HSE06 on r²SCAN geometries predicts that an O atom (bonded to 2 In and 1 Zn; 3.25 Å from the defect) at interstitial H (charge -1; as a hydroxyl; nearest metals Ga at 2.4 Å, In at 2.8 Å, Zn at 2.9 Å, Zn at 3.0 Å and Ga at 3.6 Å) in In-Ga-Zn oxide (amorphous, 3:2:1 metal atomic ratio) (remark: such values missed their lab check; a learned potential made the glass; it may ionize in a larger cell; metals trap two of the electrons, and in HSE06 such forms are almost never as stable as charge +1; includes a lasting rearrangement of the glass) has a ¹⁷O quadrupolar coupling constant C_Q of 6.10 MHz.
r2SCAN meta-GGA gives Be on B's site next to C on B's site in BN (space group F-43m) (in its lowest form at each charge) (remark: the pair may not be bound; not checked against measurements) a relaxation volume for q = -2, EF at the VBM of 6.7 Å^3, a charge-state -2 relaxation volume, Fermi level pinned to the conduction band edge of 5.6 Å^3, a biaxial strain coefficient of the defect formation energy ((001) plane, tensile positive), lowest value over all orientations, charge state -2, Fermi energy at the valence-band edge of -297 meV/%, a biaxial strain coefficient of the defect formation energy ((001) plane, tensile positive), highest value over all orientations, charge state -2, Fermi energy at the valence-band edge of -196 meV/%, a minimum ∂E_form/∂ε over orientations, uniaxial tension along [110] with lateral relaxation, charge state -2, Fermi level at Ev of -198 meV/% and a max ∂E_form/∂ε for [110] uniaxial stress, tension positive, maximum taken over orientations, charge state q = -2, εF = VBM of -22 meV/%.
r2SCAN meta-GGA predicts that oxygen vacancy with incorporated hydrogen near the interface between amorphous HfO2 and the amorphous In2O3 beneath it (0.0 Å into the amorphous HfO2 from interface 1) (remark: one site in one model; one charge is only metastable; the passivant doesn't stay bonded at the defect; the defect moves or rebonds away from this site; its depth differs with its charge; the same calculation in HSE06 missed its lab check) has a (+3/+1) charge transition level above the VBM of amorphous In2O3 of 2.31 eV.
a mean-field microkinetic model on RPBE//rev-vdW-DF2 (worse than guessing on published processes) predicts that thermal ALD of Al3Ti on Al-terminated Al3Ti(110) from TiCpCl3, then Al(C2H5)3 (doses: 10 Pa for 2 s then 100 Pa for 10 s, with 5 s purges) (remark: this model missed its lab check; the model has no sink for the precursor's carbon, so any that stays limits growth; no growth of Al3Ti, with solid TiC favoured; that may be false, as this functional puts deposition too far uphill) has a net number of Al atoms deposited per unit area per cycle at 100 °C of 0.00 atoms/nm² and a net number of Ti atoms deposited per unit area per cycle at 100 °C of 0.00 atoms/nm².
RPBE ΔSCF on r²SCAN+rVV10 geometries predicts that a C atom (in C2H5Zn; bonded to 2 H, C and Zn) of the adsorbed product of the step ZnEt2 → ZnEt* + Et* on W(110)-(2×1)-O (θ = 1/2, 3-fold hollow sites) (coverage 0.88 per nm²) (remark: not checked against measurements; the product may have lower forms) has a core-level C 1s binding-energy shift (relative to C bonded to 2 H, C and Zn in gaseous ZnEt2, after adding the adsorbate-free surface's work function) of -1.28 eV.
DFT (PBEsol) predicts that the band of the Hf-O stretch of OH bonded to two Hf (one mode per cell) at the reacting site after the step O-H* + HfCl4 → O-HfCl3* + HCl on amorphous HfO2 with a surface OH density of 6.7 nm⁻² (1.2 nm² cell) (remark: not checked against measurements; one small patch, and a learned potential made the glass; the product may have lower forms; less sure, as it couples to atoms that were held; rough, from few k-points) has an integrated IR absorption intensity per cell, summed over both in-plane polarisations of 27 km/mol.
RPBE predicts that S diffusion along the Σ11 (332)[1-10] symmetric tilt grain boundary in fcc Cu (remark: the same calculation in r2SCAN missed its lab check) has an energy penalty for substitutional occupancy by S relative to its most stable state there of 0.01 eV, an energy of substitutional S paired with an Cu-site vacancy, relative to the lowest-energy S state there of 0.23 eV and a S interstitial(cy) energy relative to the S ground-state configuration there of 0.00 eV.
PBEsol ΔSCF on r²SCAN+rVV10 geometries predicts that a B atom (bonded to 3 F, and to As of the surface) of intact adsorbed BF3 on bare GaAs (110) substrate (coverage 0.74 per nm²) (remark: its lab check passed, but had no case like this) has a B 1s binding energy (referenced to the vacuum level of the adsorbate-free surface, calibrated to one measured line) of 198.07 eV.